1. LiClO4·3H2O in P63mc, #186: r²SCAN+rVV10 rms thermal displacement of O atoms parallel to c at 298 K 0.171 Å, 298 K rms displacement ⟨u_⊥c²⟩^(1/2) of oxygen atoms 0.138 Å
2. Ba3MgSi2O8 in P-3, #147: r²SCAN rms thermal displacement of Ba atoms parallel to c at 298 K 0.084 Å, 298 K rms displacement ⟨u_⊥c²⟩^(1/2) of barium atoms 0.095 Å, rms thermal displacement of Mg atoms parallel to c at 298 K 0.084 Å, 298 K rms displacement ⟨u_⊥c²⟩^(1/2) of magnesium atoms 0.077 Å, rms thermal displacement of Si atoms parallel to c at 298 K 0.067 Å, 298 K rms displacement ⟨u_⊥c²⟩^(1/2) of silicon atoms 0.069 Å
3. Na2CoCl4 (sodium tetrachlorocobaltate) in Pnma, #62: r²SCAN+U r.m.s. amplitude of vibration of chlorine parallel to the a axis at 298 K 0.172 Å, square root of the b-axis mean-square displacement of Cl at 298 K 0.171 Å, rms thermal displacement of Cl atoms parallel to c at 298 K 0.153 Å
4. beta-TiCu3: r²SCAN r.m.s. amplitude of vibration of titanium parallel to the a axis at 298 K 0.072 Å, square root of the b-axis mean-square displacement of Ti at 298 K 0.076 Å, rms thermal displacement of Ti atoms parallel to c at 298 K 0.078 Å, r.m.s. amplitude of vibration of copper parallel to the a axis at 298 K 0.076 Å, square root of the b-axis mean-square displacement of Cu at 298 K 0.086 Å, rms thermal displacement of Cu atoms parallel to c at 298 K 0.077 Å